First-principles data

Formula & Space group & Case & Theory & Remark & Result \\
\hline
tetragonal CoPt$_{4}$ & I4/mmm, tetragonal & spin-polarized, FM & r²SCAN-L & - & density of states within about 0.4 eV of the Fermi energy 1.244 states/eV per atom; spin polarization near the Fermi level -17.19 %; maximum local spin moment 2.004 Bohr magnetons \\
TiNbMoCu & Pmmm & - & DFT-LDA & - & density of states within about 0.4 eV of the Fermi energy 0.892 states/eV per atom \\
Ba8Cu3Au3Zn2 & P1 & - & DFT (PBEsol) & - & density of states within about 0.4 eV of the Fermi energy 0.758 states/eV per atom; energy relative to the Fmm2 ordering with 100% unlike pairs 2.859 meV/atom \\
monoclinic Mg$_{3}$CdHf$_{4}$Au$_{6}$ & Pm, monoclinic & - & MS1 & doubtful: the average over energy may be far from the value at the Fermi level itself, and can even change the other way & density of states within about 0.4 eV of the Fermi energy 0.587 states/eV per atom \\
monoclinic Sc$_{2}$IrNi$_{2}$Pt & C2/c, monoclinic & - & DFT (PBEsol) & - & density of states within about 0.4 eV of the Fermi energy 0.861 states/eV per atom \\
trigonal Al$_{3}$B$_{5}$N$_{5}$As$_{3}$ & P3m1, trigonal & - & rev-vdW-DF2 & - & density of states within about 0.4 eV of the Fermi energy 0.314 states/eV per atom \\
monoclinic V$_{2}$Pt$_{2}$S$_{6}$TeSe & Cm, monoclinic & lattice fixed to that of Nb$_{2}$Pt$_{2}$S$_{6}$TeSe & mTASK & - & density of states within about 0.4 eV of the Fermi energy 0.276 states/eV per atom; spin polarization near the Fermi level 43.62 %; maximum local spin moment 1.693 Bohr magnetons \\
Ag12CuIn3 & P4/mmm & -2.4% uniaxial strain along [110] & DFT (PBEsol) & - & density of states within about 0.4 eV of the Fermi energy 0.304 states/eV per atom; stress along the uniaxial loading direction (positive for tension) -3.026 GPa \\
orthorhombic CrRhNi$_{2}$ & F222, orthorhombic & under biaxial strain of +2.4% in the (001) plane & WC & - & density of states within about 0.4 eV of the Fermi energy 1.363 states/eV per atom; maximum local spin moment 1.623 Bohr magnetons \\
PtTeSe & P-3m1 & - & DFT-LDA & - & density of states within about 0.4 eV of the Fermi energy 0.379 states/eV per atom \\
monoclinic Nb$_{4}$Co$_{3}$Ni$_{3}$Al$_{2}$ & Pm, monoclinic & - & HSE06 hybrid DFT & - & density of states within about 0.4 eV of the Fermi energy 0.756 states/eV per atom \\
trigonal Hf$_{7}$W$_{6}$O$_{30}$ & P3, trigonal & - & BLYP & - & density of states within about 0.4 eV of the Fermi energy 0.187 states/eV per atom \\
tetragonal La$_{4}$Ni$_{8}$AgAuSb$_{6}$ & I-42m, tetragonal & - & DFT (PBEsol) & - & density of states within about 0.4 eV of the Fermi energy 0.574 states/eV per atom \\
orthorhombic Pb$_{2}$SnNb$_{3}$O$_{9}$ & Cmmm, orthorhombic & [100], [001] shear strain component = +3.38% & LDA (VWN) & - & density of states within about 0.4 eV of the Fermi energy 0.363 states/eV per atom \\
Pt2Ni2AgRu3 & Amm2 & - & DFT (PBEsol) & doubtful: it relaxed to a cell whose proportions differ from the given one's by over 8% & density of states within about 0.4 eV of the Fermi energy 1.367 states/eV per atom; total energy with respect to the I4mm-ordered phase -60.53 meV/atom \\
VWMn4 & P-3m1 & - & HSE06 hybrid DFT & - & density of states within about 0.4 eV of the Fermi energy 0.778 states/eV per atom \\
rutile VO$_{2}$ & - & - & r2SCAN meta-GGA & - & density of states within about 0.4 eV of the Fermi energy 0.462 states/eV per atom; spin polarization near the Fermi level 99.58 %; highest zone-center phonon frequency of the computed cell 645.4 1/cm; maximum local spin moment 0.960 Bohr magnetons \\
Nb3WSi2C6 & P3m1 & - & DFT (PBEsol) & - & density of states within about 0.4 eV of the Fermi energy 0.444 states/eV per atom \\
orthorhombic Co$_{8}$InSiAl$_{6}$ & Fmmm, orthorhombic & - & DFT (PBEsol) & - & density of states within about 0.4 eV of the Fermi energy 0.576 states/eV per atom; spin polarization near the Fermi level 11.17 %; maximum local spin moment 0.237 Bohr magnetons \\
BaCuCrAs2 & I-4m2 & spin spiral, turn angle 120° & DFT (PBEsol) & - & density of states within about 0.4 eV of the Fermi energy 0.763 states/eV per atom; maximum local spin moment 2.256 Bohr magnetons; total energy with respect to the solution started from parallel spins 230.0 meV per Cr atom \\
Nb2V2Si4As3P & I4mm & - & AM05 & - & density of states within about 0.4 eV of the Fermi energy 0.285 states/eV per atom \\
tetragonal Mo$_{10}$B$_{4}$AsP & I422, tetragonal & uniaxial strain ε = +2% along [100] & SCAN+rVV10 & - & density of states within about 0.4 eV of the Fermi energy 0.637 states/eV per atom \\
Ta3Ti3WIr5 & Cmm2 & at 5 GPa & r²SCAN+rVV10+SOC & - & density of states within about 0.4 eV of the Fermi energy 0.597 states/eV per atom \\
trigonal RuCo$_{3}$Ni$_{4}$Ge$_{4}$ & P3m1, trigonal & - & rMS-RPBEl & - & density of states within about 0.4 eV of the Fermi energy 0.671 states/eV per atom; spin polarization near the Fermi level -18.13 %; maximum local spin moment 1.113 Bohr magnetons \\
orthorhombic CdNi$_{2}$ & Pnma, orthorhombic & - & DFT (PBEsol) & - & density of states within about 0.4 eV of the Fermi energy 1.308 states/eV per atom; spin polarization near the Fermi level -11.58 %; shear modulus (VRH average) 56.93 GPa; E$_{VRH}$ 152.5 GPa; highest zone-center phonon frequency of the computed cell 248.4 1/cm; maximum local spin moment 0.102 Bohr magnetons \\
orthorhombic Ir$_{3}$Rh$_{3}$Pt$_{2}$Al$_{8}$ & Fmm2, orthorhombic & 71% unlike-species pairs, Fmm2 ordering & r2SCAN meta-GGA & - & density of states within about 0.4 eV of the Fermi energy 0.257 states/eV per atom; energy relative to the Fmm2 ordering with 57% unlike pairs -5.449 meV/atom \\
orthorhombic CdZnO$_{2}$ & Pmmm, orthorhombic & P = 8 GPa & DFT-LDA & - & density of states within about 0.4 eV of the Fermi energy 0.123 states/eV per atom \\
monoclinic TiWNi$_{2}$Si$_{2}$ & P2$_{1}$/m, monoclinic & P = 10 GPa & vdW-DF3-opt2 & - & density of states within about 0.4 eV of the Fermi energy 0.605 states/eV per atom \\
RaIrPtO6 & P312 & - & DFT (PBEsol) & - & density of states within about 0.4 eV of the Fermi energy 0.633 states/eV per atom; spin polarization near the Fermi level 7.40 %; maximum local spin moment 0.484 Bohr magnetons \\
μ-Mo$_{6}$Co$_{7}$ & - & uniaxial strain ε = +2.4% along [0001] & r2SCAN meta-GGA & - & density of states within about 0.4 eV of the Fermi energy 1.103 states/eV per atom; spin polarization near the Fermi level -22.49 %; maximum local spin moment 1.829 Bohr magnetons; total energy per atom referenced to zero strain 6.348 meV/atom; stress along the uniaxial loading direction (positive for tension) 6.423 GPa \\
orthorhombic Pd$_{5}$Bi & Cmme, orthorhombic & - & optB86b-vdW & - & density of states within about 0.4 eV of the Fermi energy 0.819 states/eV per atom \\
Sc2NiB4 & Ibam & on the lattice of Sc2NiC4 & DFT (PBEsol) & - & density of states within about 0.4 eV of the Fermi energy 0.455 states/eV per atom \\